Calculated properties

rock-salt LiCl [Fm-3m], (001) surface, 12.7 Å film by PET-MAD-S 1.6 (machine-learned potential) → surface energy 0.2 J/m²